Simulation summary

Calculations on Au on Os's site at the I2 stacking fault on (0001) in Os in P63/mmc with DFT-r2SCAN (remark: this method missed its lab check; the reference site may not be converged) yield a change in the fault energy per 1% of sites (estimated for a dilute random solution) of -40.0 mJ/m².